Calculated properties

According to r2SCAN, Mg substituting for Si at the (114)[1-10] symmetric tilt grain boundary in C11b WSi2 (substituting on the most compressed Si site, one solute atom per 0.82 nm²) (remark: not checked against measurements) has a segregation energy from a substitutional site in bulk WSi2 (negative if bound) of 0.28 eV.